gaseous FeBr, name: iron monobromide by ωB97M-V//ωB97X-D3(BJ) => iron 4s content of the orbital containing the added electron in the relaxed negative ion 68 %, iron 3d content of the orbital containing the added electron in the relaxed negative ion 25 %, proportion of the additional electron's orbital in the relaxed negative ion not described by the free atoms' occupied shells 4 %, root-mean-square radius of the excess electron's orbital at the optimized anion geometry 1.9 Å